Computed values

DFT (PBEsol) gives orthorhombic ordered Ba0.5Sr0.5CaSn in Pmn21, No. 31 (remark: doubtful: the gap is so narrow that the bands may be inverted) an electron effective mass of 0.16 m0.